First-principles data

ωB97M-V//ωB97X-D3(BJ) run on gas-phase reaction Al(CH3)3 + cyclo[OSiH2OSiH2OSiH2] → Al(OSiH2OSiH2OSiH2CH3)(CH3)2, second reactant: a molecular model of a siloxane ring of three Si; surface modeled: silica (remark: not checked against measurements; the new group bends back onto the metal, which a surface may not allow) finished: enthalpy change of the reaction at 298 K = -123.6 kJ/mol, Gibbs free energy of the products relative to the reactants at 100 °C and 1 bar = -61.5 kJ/mol, Gibbs free energy of the products relative to the reactants at 200 °C and 1 bar = -45.5 kJ/mol, Gibbs free energy of the products relative to the reactants at 300 °C and 1 bar = -29.9 kJ/mol, Gibbs free energy of the products relative to the reactants at 400 °C and 1 bar = -14.6 kJ/mol
RPBE//r2SCAN+rVV10 run on hydroxylated α-Al2O3(0001) with 15.3 bridging OH/nm², after substitution of 10.2 OH/nm² by F, removal of one surface atom as AlF3(g), 1.37 nm² surface cell (remark: not checked against measurements; an upper bound) finished: ΔE_removal at the most favorable site found, with any ligands drawn from the surface = 2.34 eV
GGA-PBEsol run on anatase TiO2 with 2 In for Ti and 1 Mo for Ti in 8 formula units, lowest arrangement found, stress-free, space group P1, the ideal anatase cell's axes a ≤ b, single domain at 0 K and fixed strain (remark: the same calculation in r2SCAN+rVV10 missed its lab check; the cell is polar, so this may be a frozen ferroelectric's response) finished: ⟨ε_s⟩ = 49.0, a-axis static dielectric constant = 36.9, static permittivity in the b direction = 90.0, total (ionic + electronic) dielectric constant in the c direction = 20.1
B2GP-PLYP-D3(BJ)//ωB97X-D3(BJ) run on gas-phase C2H3⁺ production via e⁻ + C3H6 → C2H3⁺ + CH3 + 2e⁻, parent molecule: propene (remark: this method's mean absolute error is over its lab check's limit) finished: thermodynamic energy threshold E_thr at 0 K = 12.82 eV
rev-vdW-DF2 on r2SCAN+rVV10 geometries run on amorphous HfSiO4, reaction Si-O + H2O → Si-OH + H-O of one molecule with one Si-O bond, mean over 3 typical bonds (remark: barely checked against measurements; a learned potential made the glass; probably about 0.2 eV too low, to judge by coupled cluster on molecules; the search is unsure in glasses with a metal; at some sites the attacked bond doesn't fully break) finished: saddle-point energy (isolated molecule + pristine glass taken as zero) = 1.35 eV
HSE06 + Boltzmann transport with a constant mean free path run on Zr2Zn (I4/mmm, no. 139), structure optimized with r2SCAN (remark: the same calculation in r2SCAN missed its lab check; the lattice has imaginary phonons at 295 K in one or more functionals) finished: 295 K ordinary Hall coeff. (low field, B along a, − for electrons, + for holes) = -4.66 ×10⁻¹⁰ m³/C, 295 K low-field ordinary Hall coefficient (B along c, electrons negative, holes positive) = -2.27 ×10⁻¹⁰ m³/C, direction-averaged ordinary low-field Hall coefficient R_H at 295 K (negative for electrons) = -3.87 ×10⁻¹⁰ m³/C
HSE06 hybrid DFT run on zinc-blende Si0.5Ge0.5, Cu substituting for Si (Cu(Si)), an ordered alloy, charge 0, spin 1/2, about Cs symmetry, nucleus: Ge with 4 Si at 2.40 to 2.41 Å, 3.95 Å from the atom with the most spin (remark: not the lowest state that a search found; not HSE06's ground state; probably depends on the cell's size; a mean over unlike nuclei or directions; sensitive to the k-mesh; rough, as it's sensitive to the k-mesh; the isotropic part lacks core polarization) finished: ⁷³Ge A-tensor principal component with the smallest absolute value = -3.81 MHz, ⁷³Ge A-tensor principal component (second largest in magnitude) = -4.02 MHz, ⁷³Ge principal hyperfine coupling constant (largest in magnitude) = -10.2 MHz
GGA-PBEsol run on Pd adatom on the Si-terminated PdSi(011) surface (MnP structure), ideal surface with the energetically preferred termination (remark: the same calculation in r2SCAN missed its lab check on pure metals' adatoms; this ideal face wouldn't be stable in equilibrium) finished: diffusion barrier E_m along [100] = 0.84 eV, Arrhenius activation energy for diffusion (formation + migration) in direction [100], stoichiometric material at 300 °C = 2.06 eV, migration energy barrier transverse to [100] = 0.77 eV, diffusion activation energy Q = E_f + E_m across [100], stoichiometric crystal at 300 °C = 2.00 eV
ωB97M-V//ωB97X-D3(BJ) run on gas-phase dissociative electron attachment e⁻ + Me2S2 → CH3SS + CH3⁻, parent molecule: dimethyl disulfide (remark: not checked against measurements) finished: thermodynamic energy threshold E_thr at 0 K = 2.45 eV
a collision-limit estimate on CCSD(T)//PBE0-D3(BJ) with Lindemann falloff run on gas-phase reaction CH3CH(CH3)NCHCH3 → CH3CHCH3 + CH3CHN (remark: not checked against measurements) finished: log₁₀ k_ub (s⁻¹), upper bound at T = 300 °C and p(N2) = 100 Pa = -8.2
HSE06 hybrid DFT run on titanium-doped wurtzite GaN (12.5% of the cation sites) with 4.17% compensating cation vacancies, cell and ions relaxed to zero stress, single Ga40Ti6N48 SQS cell (remark: the same calculation in r2SCAN+rVV10 missed its lab check) finished: ion-clamped dielectric constant perpendicular to c = 5.30, extraordinary component of the high-frequency dielectric tensor, E ∥ c = 5.43
HSE06 on r2SCAN geometries run on low-density amorphous InGaZnO4 (5.53 g/cm³), O atom (neighbours Ga at 1.82 Å (which has 4 O), Ga at 1.89 Å (3 O), In at 2.06 Å (5 O); 3.01 Å from the defect) at an O vacancy (charge 0; the missing O was bonded to 2 In, 1 Ga and 1 Zn; nearest metals Ga at 1.4 Å, Zn at 1.6 Å, In at 2.5 Å, In at 2.9 Å and Ga at 3.1 Å) (remark: such values missed their lab check; a learned potential made the glass) finished: ¹⁷O quadrupolar coupling constant C_Q = 5.51 MHz, electric field gradient asymmetry parameter = 0.34
GGA-PBEsol run on Σ7 (321)[-111] symmetric tilt grain boundary in bcc Mo, loaded normal to the GB at 0 K, lateral dimensions fixed, 30-site bicrystal, minimum width 2.7 Å, GB spacing 13 Å, 450 eV cutoff, strain relative to the clean bicrystal length, tension positive finished: normal stress σ at a strain of 12% = 21.9 GPa
ωB97X-D3(BJ) run on gaseous WFCl⁺, quartet, cation of: chlorofluorotungsten finished: harm. freq. (mode 1/3, ascending) = 102 1/cm, harm. freq. (mode 2/3, ascending) = 493 1/cm, harm. freq. (mode 3/3, ascending) = 774 1/cm
DD-PBE0 on HSE06 geometries run on wurtzite zinc oxide, Zn vacancy defect neighboring Cu substituting for Zn (v(Zn)–Cu(Zn)), charge -1, spin 1, about Cs symmetry, nucleus: Zn with 4 O at 1.95 to 2.03 Å, 3.22 Å from the atom with the most spin, mean of 2 alike finished: C_Q(⁶⁷Zn) = 10.4 MHz, spin-up minus spin-down electron count in the atom's Voronoi cell = 0.004 electrons
ωB97M-V/C-PCM//B3LYP-D4 run on cleavage of the Ge–Si bond by aqueous OH⁻ in the Ge(GeH3)2(OH)-SiH3 cluster model of SiGe, plus 3 explicit H2O, etchant conc. 1 M, proceeding associatively (remark: this method missed its lab check) finished: free energy of the product complex with respect to the isolated reactants at 25 °C = 2.7 kJ/mol
GGA-PBEsol run on interstitial H in a stack of a-HfO2 between W(110) electrodes, O-enriched by 6.2 per nm², interface 1, 1.2 Å from the electrode's surface plane, 8.8×10¹³ /cm² (remark: one site in one model; only its sign was checked against measurements) finished: change in n-type Schottky barrier height, ΔSBH_n (positive with rising EWF) = 0.02 eV
r2SCAN with HSE06 band edges run on copper(I) oxide (Pn-3m, no. 224), Ar at an interstitial site (Ar(i)) (remark: a lower state may be missing; a further charge may be stable) finished: sole stable charge state = 0.00 e
scalar-relativistic r2SCAN run on pair of neutral Cl and Y atoms in vacuum, best candidate found for the electronic ground state finished: HOMO energy at 0.5 Å = -5.16 eV, HOMO energy at 0.6 Å = -5.18 eV, HOMO energy at 0.7 Å = -5.42 eV, HOMO energy at 0.8 Å = -3.69 eV, HOMO energy at 0.9 Å = -2.58 eV, HOMO energy at 1 Å = -3.12 eV
r2SCAN meta-GGA run on missing oxygen atom in amorphous In-Ga-Zn oxide with In, Ga and Zn in the atomic ratio 3:2:1, 174-atom supercell, sample 1 (remark: a learned potential made the glass; not checked against measurements) finished: average energy across every O site after local relaxation only, relative to the most stable form found, +2 charge state = 1.19 eV, spread (standard deviation) of the site energies over all O sites in charge state +2, each locally relaxed = 0.60 eV
BEEF-vdW on rev-vdW-DF2 geometries run on α-cristobalite SiO2(101) with 4.9 single silanols per nm², ordered monolayer of the silanetriol C10H7F17O3Si (O-H* + R-Si(OH)3 → O-Si(OH)2R* + H2O, R = 1H,1H,2H,2H-perfluorodecyl), 2.45 molecules per nm², 1 per cell (remark: this kind of calculation missed its lab check; such changes were mostly too negative; the silanes aren't cross-linked) finished: coating-induced vacuum level shift without band bending = 0.88 eV
DFT-LDA run on wurtzite Al0.83Sc0.17N with Ga on 50% of the cation sites, stress-free, one quasi-random Ga24Al16Sc8N48 cell finished: a-axis length = 3.186 Å, unit-cell dimension along the c axis = 5.091 Å
rev-vdW-DF2 run on HBr/Mo5Si3(110) (Si-terminated) finished: Br–H bond length in the adsorbate = 1.56 Å
r2SCAN+rVV10//rev-vdW-DF2 run on surface step Si2H6* + I* ⟶ SiH3SiH2* + HI* on Mo3Si(110) terminated by Si (remark: not checked against measurements; an adsorbate has partly split) finished: reaction energy relative to isolated adsorbed species, without coadsorbate interactions = 0.57 eV
HSE06 on r2SCAN+rVV10 geometries run on polar orthorhombic (Pca21) HfO2 with Yb on 6.25% of the cation sites and compensating vacancies on 1.56% of the O sites, stress-free, one quasi-random Hf30Yb2O63 cell, uniform polarization reversal through the tetragonal structure (remark: not checked against measurements; the tetragonal structure is distorted) finished: barrier height for polarization switching = 60.3 meV per formula unit
HSE06+rVV10 on r2SCAN+rVV10 geometries run on single Ca atom on freestanding 1H-MoS2 monolayer with two adjacent S vacancies in the top S layer (remark: the same calculation in r2SCAN+rVV10 missed its lab check) finished: saddle-point energy for passing through, measured from the free-atom limit = 1.96 eV, energy at the top of the pass-through path measured from the adatom state on the pristine monolayer = 3.51 eV
r2SCAN + a Boltzmann size-effect model run on dizirconium silicide (I4/mcm, no. 140), orientation-averaged, single crystal, diffuse surface scattering (p = 0) (remark: not checked against measurements; its bulk resistivity comes from a calculation that missed its lab check) finished: resistivity at 295 K for a film thickness of 5 nm = 48.2 μΩ·cm, resistivity at 295 K for a film thickness of 10 nm = 36.8 μΩ·cm, resistivity at 295 K for a film thickness of 20 nm = 30.6 μΩ·cm, resistivity at 295 K for a film thickness of 50 nm = 27.0 μΩ·cm
r2SCAN meta-GGA run on copper (Fm-3m, no. 225), substitutional-interstitial Ru-C pair (Ru on the Cu site), supercell of 108 sites, pair distance 4.08 Å, 1 shared host neighbour, C with 6 neighbouring Cu finished: excess relaxation volume of the pair over the two separated defects combined = 0.0 Å³, largest displacement among the host lattice atoms = 0.15 Å, q_Bader(Ru) = -0.26 e, d_min(Ru-Cu) = 2.52 Å, off-centre shift of ruthenium relative to its lattice site = 0.04 Å, q_Bader(C) = -0.93 e
PBE0-D3(BJ) run on the gas-phase reaction ZrI(OMe)3 → Zr(OMe)3 + I finished: Zr-I bond distance to the departing ligand in the reactant complex = 2.777 Å, total bond order to the leaving ligand (Wiberg-Mayer analysis) = 0.88, relaxed force constant of the cleaved bond, before cleavage = 134 N/m, Σq_Bader over the atoms of the leaving ligand, reactant state = -0.65 e, ΔE_elec for dissociation into unrelaxed fragments = 415 kJ/mol
scalar-relativistic ωB97M-V run on free pair of neutral tungsten atoms, lowest state found, impact parameter b = 0, vs. E_cm (remark: not checked against measurements) finished: distance of closest approach at 300 eV = 0.975 Å, distance of closest approach at 1000 eV = 0.755 Å, distance of closest approach at 3000 eV = 0.576 Å
HSE06 on r2SCAN geometries run on a-In–Ga–Zn–O with cation ratio In:Ga:Zn = 1:1:2, In atom (neighbours O at 2.08, 2.12, 2.12, 2.14 and 2.57 Å; nearest metal Zn at 3.08 Å; 4.21 Å from the defect) at an O vacancy (charge +1; the missing O was bonded to 1 In, 1 Ga and 2 Zn; nearest metals Zn at 1.7 Å, Zn at 2.0 Å, In at 2.3 Å, Ga at 2.9 Å and Ga at 3.7 Å) (remark: a learned potential made the glass; this form is never the stable one in HSE06) finished: N_s↑ − N_s↓ in the atom's PAW sphere = 0.003 electrons, on-site p spin magnetisation within the PAW radius = 0.001 electrons, on-site d spin population (PAW sphere) = 0.000 electrons
r2SCAN ΔSCF on r2SCAN+rVV10 geometries run on clean NiSi(010) slab (Miller indices referred to the Pnma cell with b shortest), surface Si atom (bonded to 4 Ni and Si, and to C of the adsorbate; level with the adsorbate-free surface's top heavy atom; one of 2 alike) beside reacted hexafluorobutadiene (split into C4F5 (on Ni and Si) and F (on Si)), coverage 0.89 × 10¹⁴ cm⁻² (remark: its lab check passed, but had no case like this; the thin slab distorts; the surface is metastable, as it has a lower form; other products may be lower) finished: Si 2p3/2 binding energy (referenced to the Fermi level, calibrated to one measured line) = 99.08 eV, E_B(Si 2p3/2) − E_B(substrate Si 2p3/2) = -0.49 eV, initial-state component of the Si 2p3/2 binding energy shift with respect to the substrate line = -0.50 eV, Si 2p3/2 core-level shift from the substrate line (final-state part only) = 0.01 eV